{"compound": "PuMo2Si2C", "space_group": "P4/mmm", "method": "r²SCAN", "nearest neighbours (Mo–C) [Å]": 2.10, "nearest neighbours (Si–Si) [Å]": 2.35, "nearest neighbours (Pu–C) [Å]": 2.66}